First-principles data

[LC-ωPBE-D3(BJ)/SMD//B3LYP-D4] the aqueous cleavage of the Si-N bond of Si(NHSiH3)(NH2)2-NHSiH3 (a cluster model of silicon nitride) by HF2⁻, 3 further explicit waters, etchant at 1 mol/L, associative path (remark: this method missed its lab check; in ωB97M-V/SMD it lies below a neighboring minimum, so is no barrier from that side): ΔG(TS3, H transfer) vs. separated reactants at 25 °C = 39.2 kJ/mol
[ωB97M-V/C-PCM//B3LYP-D4] Si–O bond cleavage in Si(OSiH3)F2-OSiH3 (a cluster model of SiO2) by HF in aqueous solution, 4 added explicit waters, c(etchant) = 1 mol/L, along the associative path (remark: this method missed its lab check; in ωB97M-V/SMD it lies below a neighboring minimum, so is no barrier from that side): ΔG(TS3, H transfer) vs. separated reactants at 25 °C = 46.8 kJ/mol
[PBE0-D3(BJ)/SMD//B3LYP-D4] aqueous cleavage of the Si-O bond of Si(OSiH3)2(CH3)-OSiH3 (a cluster model of a low-k organosilicate) by HF with acetic acid, 3 additional explicit water molecules, 1 M preassociated etchant, associative pathway (remark: this method missed its lab check; in ωB97M-V/SMD it lies below a neighboring minimum, so is no barrier from that side): Gibbs energy ΔG of the Si–O bond-breaking transition state TS3 at 25 °C referenced to infinitely separated reactants = 58.1 kJ/mol
[ωB97M-V/SMD//B3LYP-D4] aqueous cleavage of the Sb-O bond of Sb(OH)2-OSb(OH)2 (a cluster model of the native oxide of a III-V compound of Sb) by HF, 3 added explicit waters, c(etchant) = 1 mol/L, along the associative path (remark: this method missed its lab check; no saddle was found, so a constrained structure stands in for it): Gibbs energy ΔG of the Sb–O bond-breaking transition state TS3 at 25 °C referenced to infinitely separated reactants = 7.2 kJ/mol
[ωB97M-V/SMD//B3LYP-D4] the aqueous oxidation of the Si-H bond of Si(SiH3)(NH2)(OH)-H (a cluster model of silicon with nitrogen) by H2O2, 3 further explicit waters, etchant at 1 mol/L, multistep oxidation (remark: this method missed its lab check; probably too high, as this functional overestimates saddles with a long O-O bond): Gibbs energy of the third transition state relative to the separated reactants (H-O forms, Si-H breaks, O-O breaks and 2 H transfers, 25 °C) = 76.7 kJ/mol
[DLPNO-CCSD(T)/CBS//B3LYP-D4 plus ωB97M-V/SMD solvation] Si–N bond cleavage in Si(CH3)(NH2)2-NHSiH3 (a cluster model of SiCN) by F⁻ in aqueous solution, 3 added explicit waters, c(etchant) = 1 mol/L, along the associative path (remark: this method missed its lab check; in ωB97M-V/SMD it lies below a neighboring minimum, so is no barrier from that side): Gibbs energy ΔG of the Si–N bond-breaking transition state TS3 at 25 °C referenced to infinitely separated reactants = 79.3 kJ/mol
[LC-ωPBE-D3(BJ)/SMD//B3LYP-D4] aqueous reaction Si(OH)3-N(SiH3)2 + F⁻ (Si–N cleavage, SiN_x cluster model), 3 added explicit waters, c(etchant) = 1 mol/L, along the associative path (remark: this method missed its lab check; in ωB97M-V/SMD it lies below a neighboring minimum, so is no barrier from that side): free energy of the third transition state (Si-N bond breaking with hydrogen transfer) with respect to the isolated reactants at 25 °C = 82.9 kJ/mol
[LC-ωPBE-D3(BJ)/SMD//B3LYP-D4] wet chemical oxidation of the Si-Sn bond in SiGeSn (cluster model SiF3-SnH3) by HO2⁻ in water, 3 additional explicit water molecules, 1 M etchant, stepwise oxidation (remark: this method missed its lab check; no saddle was found, so a constrained structure stands in for it; in ωB97M-V/SMD it lies below a neighboring minimum, so is no barrier from that side): Gibbs free energy of TS3 (Si-O bond formation) relative to the separated reactants at 25 °C = -31.5 kJ/mol